- BiY₂Te in R3̄m: r2SCAN+rVV10 K0 64 GPa